Relaxed structures from a DFT study of these cases, among others:
- the reaction 1/2 Cl2(g) → Cl(surface) on initially bare Ag(100), after adsorbing 0.8 Cl per nm²
- the reaction Cl(g) → Cl(surface) on initially bare Ag(100), after adsorbing 0.8 Cl per nm²
- the reaction HCl(g) → Cl(surface) + 1/2 H2(g) on initially bare Ag(100), after adsorbing 0.8 Cl per nm²
- the removal of one surface atom as Ag(g) on initially bare Ag(100), after adsorbing 0.8 Cl per nm²
- the removal of one surface atom as AgCl(g) on initially bare Ag(100), after adsorbing 0.8 Cl per nm²
- the removal of one surface atom as Ag(g) on bare Ag(100)
- the reaction 1/2 Cl2(g) → Cl(surface) on initially bare Ag(100), after adsorbing 3.0 Cl per nm²
- the reaction Cl(g) → Cl(surface) on initially bare Ag(100), after adsorbing 3.0 Cl per nm²

They can include metastable forms and reference structures, such as a clean host or a free molecule. Learned potentials proposed many of the starting structures, and made any amorphous part.

The surface at one coverage (Ag80Cl), relaxed in r2SCAN+rVV10 with the first 32 atoms held:
81
Lattice="11.5303 0 0 0 11.5303 0 0 0 28" pbc="T T F"
Ag 1.441 1.441 2
Ag 4.324 1.441 2
Ag 7.206 1.441 2
Ag 10.089 1.441 2
Ag 1.441 4.324 2
Ag 4.324 4.324 2
Ag 7.206 4.324 2
Ag 10.089 4.324 2
Ag 1.441 7.206 2
Ag 4.324 7.206 2
Ag 7.206 7.206 2
Ag 10.089 7.206 2
Ag 1.441 10.089 2
Ag 4.324 10.089 2
Ag 7.206 10.089 2
Ag 10.089 10.089 2
Ag 0 0 4.038
Ag 2.883 0 4.038
Ag 5.765 0 4.038
Ag 8.648 0 4.038
Ag 0 2.883 4.038
Ag 2.883 2.883 4.038
Ag 5.765 2.883 4.038
Ag 8.648 2.883 4.038
Ag 0 5.765 4.038
Ag 2.883 5.765 4.038
Ag 5.765 5.765 4.038
Ag 8.648 5.765 4.038
Ag 0 8.648 4.038
Ag 2.883 8.648 4.038
Ag 5.765 8.648 4.038
Ag 8.648 8.648 4.038
Ag 1.439 1.441 6.078
Ag 4.326 1.441 6.078
Ag 7.204 1.443 6.072
Ag 10.091 1.443 6.072
Ag 1.438 4.32 6.08
Ag 4.329 4.32 6.08
Ag 7.207 4.322 6.078
Ag 10.089 4.321 6.078
Ag 1.438 7.211 6.08
Ag 4.329 7.211 6.08
Ag 7.207 7.209 6.078
Ag 10.089 7.208 6.078
Ag 1.439 10.089 6.078
Ag 4.326 10.089 6.078
Ag 7.204 10.087 6.072
Ag 10.092 10.087 6.072
Ag 2.883 0.001 8.101
Ag 5.782 0.001 8.126
Ag 8.648 -0.001 8.104
Ag 11.514 0 8.127
Ag 2.883 2.892 8.108
Ag 5.777 2.872 8.132
Ag 8.648 2.865 8.127
Ag 11.52 2.872 8.132
Ag 0.009 5.765 8.108
Ag 2.884 5.766 8.121
Ag 5.758 5.766 8.108
Ag 8.649 5.765 8.102
Ag 2.884 8.641 8.108
Ag 5.777 8.659 8.132
Ag 8.649 8.664 8.127
Ag 11.52 8.659 8.132
Ag 1.458 1.442 10.108
Ag 4.305 1.442 10.108
Ag 1.442 4.325 10.119
Ag 4.325 4.325 10.119
Ag 7.208 4.342 10.108
Ag 10.09 4.341 10.108
Ag 1.442 7.207 10.119
Ag 4.325 7.208 10.119
Ag 7.208 7.189 10.108
Ag 10.09 7.188 10.108
Ag 1.46 10.091 10.108
Ag 4.307 10.091 10.108
Ag 7.164 1.483 10.157
Ag 10.129 1.482 10.156
Ag 7.165 10.048 10.157
Ag 10.131 10.046 10.157
Cl 8.648 -0.001 11.913

The surface at one coverage (Ag80Cl4), relaxed in r2SCAN+rVV10 with the first 32 atoms held:
84
Lattice="11.5303 0 0 0 11.5303 0 0 0 28" pbc="T T F"
Ag 1.441 1.441 2
Ag 4.324 1.441 2
Ag 7.206 1.441 2
Ag 10.089 1.441 2
Ag 1.441 4.324 2
Ag 4.324 4.324 2
Ag 7.206 4.324 2
Ag 10.089 4.324 2
Ag 1.441 7.206 2
Ag 4.324 7.206 2
Ag 7.206 7.206 2
Ag 10.089 7.206 2
Ag 1.441 10.089 2
Ag 4.324 10.089 2
Ag 7.206 10.089 2
Ag 10.089 10.089 2
Ag 0 0 4.038
Ag 2.883 0 4.038
Ag 5.765 0 4.038
Ag 8.648 0 4.038
Ag 0 2.883 4.038
Ag 2.883 2.883 4.038
Ag 5.765 2.883 4.038
Ag 8.648 2.883 4.038
Ag 0 5.765 4.038
Ag 2.883 5.765 4.038
Ag 5.765 5.765 4.038
Ag 8.648 5.765 4.038
Ag 0 8.648 4.038
Ag 2.883 8.648 4.038
Ag 5.765 8.648 4.038
Ag 8.648 8.648 4.038
Ag 1.433 1.433 6.073
Ag 4.324 1.441 6.067
Ag 7.215 1.449 6.073
Ag 10.089 1.441 6.077
Ag 1.442 4.324 6.067
Ag 4.333 4.332 6.073
Ag 7.207 4.324 6.077
Ag 10.081 4.315 6.073
Ag 1.45 7.215 6.073
Ag 4.325 7.207 6.077
Ag 7.198 7.198 6.073
Ag 10.09 7.206 6.067
Ag 1.442 10.089 6.077
Ag 4.315 10.081 6.073
Ag 7.207 10.089 6.067
Ag 10.098 10.097 6.073
Ag 0 -0.001 8.124
Ag 2.9 0.017 8.11
Ag 5.766 0.001 8.112
Ag 0.018 2.899 8.11
Ag 2.885 2.883 8.112
Ag 5.75 2.866 8.111
Ag 8.648 2.882 8.125
Ag 2.867 5.749 8.111
Ag 0.002 5.765 8.112
Ag 5.765 5.765 8.125
Ag 8.666 5.782 8.11
Ag 2.882 8.647 8.124
Ag 8.649 8.648 8.112
Ag 11.515 8.631 8.111
Ag 5.782 8.665 8.11
Ag 8.632 11.514 8.112
Ag 1.397 1.396 10.144
Ag 4.322 1.439 10.145
Ag 10.092 1.443 10.086
Ag 7.254 1.488 10.146
Ag 1.441 4.321 10.145
Ag 7.209 4.325 10.086
Ag 10.045 4.279 10.144
Ag 4.372 4.372 10.146
Ag 4.326 7.209 10.086
Ag 7.162 7.162 10.144
Ag 10.087 7.204 10.145
Ag 1.488 7.252 10.146
Ag 4.279 10.046 10.143
Ag 1.443 10.09 10.087
Ag 7.203 10.085 10.145
Ag 10.136 10.136 10.146
Cl 5.778 0.012 11.899
Cl 2.893 2.892 11.899
Cl 0.009 5.772 11.899
Cl 8.657 8.657 11.899

The surface at one coverage (Ag80Cl8), relaxed in r2SCAN+rVV10 with the first 32 atoms held:
88
Lattice="11.5303 0 0 0 11.5303 0 0 0 28" pbc="T T F"
Ag 1.441 1.441 2
Ag 4.324 1.441 2
Ag 7.206 1.441 2
Ag 10.089 1.441 2
Ag 1.441 4.324 2
Ag 4.324 4.324 2
Ag 7.206 4.324 2
Ag 10.089 4.324 2
Ag 1.441 7.206 2
Ag 4.324 7.206 2
Ag 7.206 7.206 2
Ag 10.089 7.206 2
Ag 1.441 10.089 2
Ag 4.324 10.089 2
Ag 7.206 10.089 2
Ag 10.089 10.089 2
Ag 0 0 4.038
Ag 2.883 0 4.038
Ag 5.765 0 4.038
Ag 8.648 0 4.038
Ag 0 2.883 4.038
Ag 2.883 2.883 4.038
Ag 5.765 2.883 4.038
Ag 8.648 2.883 4.038
Ag 0 5.765 4.038
Ag 2.883 5.765 4.038
Ag 5.765 5.765 4.038
Ag 8.648 5.765 4.038
Ag 0 8.648 4.038
Ag 2.883 8.648 4.038
Ag 5.765 8.648 4.038
Ag 8.648 8.648 4.038
Ag 1.441 1.442 6.075
Ag 4.324 1.441 6.075
Ag 7.206 1.44 6.076
Ag 10.089 1.441 6.076
Ag 1.441 4.325 6.076
Ag 4.324 4.324 6.076
Ag 7.207 4.323 6.076
Ag 10.088 4.324 6.076
Ag 1.441 7.207 6.075
Ag 4.324 7.207 6.075
Ag 7.206 7.205 6.076
Ag 10.089 7.206 6.076
Ag 1.441 10.09 6.075
Ag 4.324 10.089 6.076
Ag 7.206 10.088 6.076
Ag 10.088 10.089 6.075
Ag -0.001 0.001 8.132
Ag 2.882 0.001 8.119
Ag 8.648 -0.001 8.118
Ag 0 2.884 8.119
Ag 2.883 2.884 8.132
Ag 5.765 2.881 8.118
Ag 8.648 2.881 8.132
Ag -0.001 5.766 8.132
Ag 2.882 5.766 8.119
Ag 5.765 5.764 8.132
Ag 8.648 5.764 8.118
Ag 0 8.649 8.119
Ag 2.883 8.649 8.132
Ag 5.765 8.647 8.118
Ag 8.648 8.646 8.132
Ag 5.765 11.529 8.132
Ag 1.448 1.437 10.163
Ag 4.331 1.448 10.165
Ag 7.214 1.43 10.166
Ag 10.097 1.449 10.165
Ag 1.434 4.319 10.163
Ag 4.316 4.331 10.165
Ag 7.198 4.313 10.166
Ag 10.081 4.331 10.165
Ag 1.448 7.202 10.163
Ag 4.331 7.214 10.165
Ag 7.214 7.196 10.166
Ag 10.096 7.214 10.165
Ag 1.434 10.085 10.163
Ag 4.316 10.097 10.165
Ag 7.198 10.078 10.166
Ag 10.081 10.096 10.165
Cl 0.002 0.001 11.914
Cl 5.763 0 11.917
Cl 2.88 2.883 11.914
Cl 8.65 2.882 11.917
Cl 0.003 5.766 11.914
Cl 5.763 5.766 11.917
Cl 2.88 8.65 11.914
Cl 8.649 8.647 11.917

The surface at one coverage (Ag80Cl12), relaxed in r2SCAN+rVV10 with the first 32 atoms held:
92
Lattice="11.5303 0 0 0 11.5303 0 0 0 28" pbc="T T F"
Ag 1.441 1.441 2
Ag 4.324 1.441 2
Ag 7.206 1.441 2
Ag 10.089 1.441 2
Ag 1.441 4.324 2
Ag 4.324 4.324 2
Ag 7.206 4.324 2
Ag 10.089 4.324 2
Ag 1.441 7.206 2
Ag 4.324 7.206 2
Ag 7.206 7.206 2
Ag 10.089 7.206 2
Ag 1.441 10.089 2
Ag 4.324 10.089 2
Ag 7.206 10.089 2
Ag 10.089 10.089 2
Ag 0 0 4.038
Ag 2.883 0 4.038
Ag 5.765 0 4.038
Ag 8.648 0 4.038
Ag 0 2.883 4.038
Ag 2.883 2.883 4.038
Ag 5.765 2.883 4.038
Ag 8.648 2.883 4.038
Ag 0 5.765 4.038
Ag 2.883 5.765 4.038
Ag 5.765 5.765 4.038
Ag 8.648 5.765 4.038
Ag 0 8.648 4.038
Ag 2.883 8.648 4.038
Ag 5.765 8.648 4.038
Ag 8.648 8.648 4.038
Ag 10.097 4.311 6.05
Ag 1.446 1.432 6.061
Ag 4.328 1.445 6.072
Ag 7.219 1.434 6.05
Ag 10.095 1.435 6.079
Ag 1.441 4.329 6.081
Ag 4.312 4.34 6.085
Ag 7.194 4.336 6.078
Ag 1.439 7.204 6.096
Ag 4.305 7.225 6.106
Ag 7.191 7.219 6.085
Ag 10.086 7.203 6.072
Ag 1.461 10.069 6.093
Ag 4.326 10.091 6.096
Ag 7.201 10.09 6.081
Ag 10.098 10.084 6.061
Ag 2.917 0.01 8.149
Ag 5.787 0.037 8.146
Ag 5.779 2.849 8.072
Ag 0.005 2.883 8.113
Ag 2.872 2.875 8.095
Ag 8.654 2.876 8.092
Ag 11.494 5.743 8.146
Ag 5.72 5.81 8.07
Ag 8.682 5.751 8.071
Ag 11.52 8.613 8.149
Ag 8.655 8.659 8.094
Ag 0.031 11.499 8.083
Ag 8.646 11.526 8.113
Ag 2.825 5.778 8.164
Ag 2.874 8.656 8.165
Ag 5.751 8.706 8.163
Ag 7.178 4.355 9.996
Ag 1.456 1.431 10.108
Ag 10.102 1.427 10.073
Ag 10.098 10.075 10.108
Ag 7.252 1.514 10.214
Ag 4.374 1.591 10.219
Ag 1.422 4.278 10.177
Ag 10.018 4.278 10.213
Ag 9.939 7.154 10.219
Ag 1.433 10.095 10.199
Ag 7.251 10.11 10.177
Cl 4.402 4.486 10.286
Ag 1.247 7.111 10.25
Cl 7.046 7.131 10.284
Ag 4.418 10.283 10.251
Cl 3.688 7.841 10.715
Cl 8.894 0.033 11.882
Cl 2.771 0.115 11.914
Cl 11.498 2.635 11.881
Cl 11.409 8.755 11.913
Cl 5.96 2.159 12.382
Cl 1.579 5.582 12.407
Cl 9.363 5.563 12.38
Cl 5.947 9.947 12.407
Ag 7.563 3.958 12.671
Ag 3.948 5.521 12.859
Ag 6.004 7.577 12.854
Cl 5.975 5.551 14.178

The surface at one coverage (Ag80Cl16), relaxed in r2SCAN+rVV10 with the first 32 atoms held:
96
Lattice="11.5303 0 0 0 11.5303 0 0 0 28" pbc="T T F"
Ag 1.441 1.441 2
Ag 4.324 1.441 2
Ag 7.206 1.441 2
Ag 10.089 1.441 2
Ag 1.441 4.324 2
Ag 4.324 4.324 2
Ag 7.206 4.324 2
Ag 10.089 4.324 2
Ag 1.441 7.206 2
Ag 4.324 7.206 2
Ag 7.206 7.206 2
Ag 10.089 7.206 2
Ag 1.441 10.089 2
Ag 4.324 10.089 2
Ag 7.206 10.089 2
Ag 10.089 10.089 2
Ag 0 0 4.038
Ag 2.883 0 4.038
Ag 5.765 0 4.038
Ag 8.648 0 4.038
Ag 0 2.883 4.038
Ag 2.883 2.883 4.038
Ag 5.765 2.883 4.038
Ag 8.648 2.883 4.038
Ag 0 5.765 4.038
Ag 2.883 5.765 4.038
Ag 5.765 5.765 4.038
Ag 8.648 5.765 4.038
Ag 0 8.648 4.038
Ag 2.883 8.648 4.038
Ag 5.765 8.648 4.038
Ag 8.648 8.648 4.038
Ag 1.449 1.441 6.093
Ag 4.31 1.441 6.11
Ag 7.204 1.441 6.083
Ag 10.062 1.441 6.091
Ag 1.457 4.322 6.1
Ag 4.307 4.31 6.097
Ag 7.206 4.314 6.079
Ag 10.091 4.315 6.074
Ag 1.468 7.206 6.083
Ag 4.321 7.206 6.08
Ag 7.213 7.206 6.07
Ag 10.093 7.207 6.068
Ag 1.456 10.091 6.1
Ag 4.306 10.103 6.097
Ag 7.206 10.099 6.078
Ag 10.091 10.098 6.074
Ag 11.479 0.026 8.087
Ag 5.802 2.895 8.12
Ag 11.478 2.857 8.085
Ag 2.895 5.753 8.135
Ag 5.798 5.771 8.06
Ag 8.68 5.759 8.104
Ag 11.513 5.765 8.089
Ag 5.798 8.641 8.059
Ag 11.513 8.648 8.09
Ag 2.894 8.658 8.134
Ag 8.68 8.655 8.105
Ag 5.802 11.518 8.12
Ag 8.616 0.003 8.191
Ag 2.87 2.895 8.161
Ag 8.616 2.88 8.191
Ag 2.87 11.517 8.163
Cl 4.328 1.441 10.066
Ag 10.083 4.303 10.08
Cl 1.549 7.205 10.063
Ag 10.081 10.111 10.081
Ag 10.038 1.441 10.241
Ag 7.169 4.355 10.198
Ag 7.168 10.058 10.199
Ag 7.218 1.442 10.264
Cl 1.326 3.371 10.343
Cl 4.451 5.099 10.278
Cl 7.364 7.206 10.276
Ag 10.166 7.207 10.282
Cl 4.449 9.314 10.272
Cl 1.326 11.039 10.348
Ag 5.384 7.198 12.086
Ag 1.238 1.442 12.167
Ag 8.667 3.147 12.2
Ag 1.724 5.389 12.232
Ag 1.713 9.024 12.235
Ag 8.662 11.265 12.203
Cl 10.608 5.428 12.268
Cl 10.6 8.987 12.272
Ag 4.044 1.423 12.699
Cl 6.577 1.446 12.879
Cl 6.973 5.032 12.923
Cl 6.958 9.385 12.917
Ag 4.651 4.28 13.006
Ag 4.616 10.093 12.999
Cl 10.377 1.441 13.122
Cl 3.199 7.212 13.368
Cl 2.541 3.327 13.764
Cl 2.527 11.088 13.776

The surface at one coverage (Ag80Cl24), relaxed in r2SCAN+rVV10 with the first 32 atoms held:
104
Lattice="11.5303 0 0 0 11.5303 0 0 0 28" pbc="T T F"
Ag 1.441 1.441 2
Ag 4.324 1.441 2
Ag 7.206 1.441 2
Ag 10.089 1.441 2
Ag 1.441 4.324 2
Ag 4.324 4.324 2
Ag 7.206 4.324 2
Ag 10.089 4.324 2
Ag 1.441 7.206 2
Ag 4.324 7.206 2
Ag 7.206 7.206 2
Ag 10.089 7.206 2
Ag 1.441 10.089 2
Ag 4.324 10.089 2
Ag 7.206 10.089 2
Ag 10.089 10.089 2
Ag 0 0 4.038
Ag 2.883 0 4.038
Ag 5.765 0 4.038
Ag 8.648 0 4.038
Ag 0 2.883 4.038
Ag 2.883 2.883 4.038
Ag 5.765 2.883 4.038
Ag 8.648 2.883 4.038
Ag 0 5.765 4.038
Ag 2.883 5.765 4.038
Ag 5.765 5.765 4.038
Ag 8.648 5.765 4.038
Ag 0 8.648 4.038
Ag 2.883 8.648 4.038
Ag 5.765 8.648 4.038
Ag 8.648 8.648 4.038
Ag 1.441 1.442 6.088
Ag 4.324 1.44 6.102
Ag 7.207 1.441 6.088
Ag 10.088 1.442 6.102
Ag 1.442 4.323 6.102
Ag 4.324 4.323 6.087
Ag 7.206 4.324 6.102
Ag 10.089 4.324 6.087
Ag 1.442 7.206 6.087
Ag 4.323 7.207 6.102
Ag 7.206 7.207 6.087
Ag 10.09 7.206 6.102
Ag 1.441 10.089 6.102
Ag 4.324 10.09 6.087
Ag 7.207 10.089 6.102
Ag 10.09 10.089 6.088
Ag 2.883 0.002 8.133
Ag 8.649 0.001 8.134
Ag 11.528 0.003 8.132
Ag 0 2.885 8.132
Ag 2.886 2.88 8.132
Ag 5.767 2.882 8.132
Ag 8.645 2.885 8.132
Ag 0.003 5.763 8.132
Ag 2.885 5.765 8.132
Ag 5.762 5.769 8.13
Ag 8.648 5.767 8.132
Ag 0.002 8.648 8.133
Ag 5.765 8.649 8.132
Ag 8.651 8.645 8.13
Ag 2.88 8.65 8.131
Ag 5.768 11.528 8.132
Cl 4.338 1.436 9.894
Cl 10.086 1.457 9.893
Cl 1.455 4.319 9.893
Cl 7.2 4.339 9.892
Cl 4.319 7.22 9.894
Cl 10.102 7.202 9.894
Cl 1.439 10.102 9.894
Cl 7.221 10.082 9.893
Cl 1.749 1.192 12.265
Cl 6.97 1.738 12.257
Cl 10.389 4.077 12.262
Cl 4.075 4.621 12.266
Cl 7.508 6.955 12.265
Cl 1.194 7.509 12.267
Cl 4.635 9.836 12.271
Cl 9.853 10.393 12.259
Ag 10.532 1.486 12.612
Ag 4.378 1.872 12.613
Ag 7.639 4.361 12.601
Ag 1.482 4.76 12.604
Ag 4.765 7.24 12.607
Ag 10.129 7.647 12.604
Ag 1.885 10.131 12.608
Ag 7.261 10.526 12.609
Ag 8.303 1.26 14.505
Ag 1.262 2.534 14.502
Ag 5.416 4.14 14.503
Ag 9.906 5.419 14.5
Ag 2.535 7.024 14.503
Ag 7.019 8.295 14.506
Ag 11.184 9.908 14.504
Ag 4.146 11.174 14.514
Cl 10.76 0.939 15.214
Cl 3.824 2.106 15.21
Cl 7.874 3.822 15.206
Cl 0.939 4.99 15.208
Cl 4.991 6.702 15.214
Cl 9.586 7.877 15.206
Cl 2.111 9.587 15.212
Cl 6.712 10.755 15.21
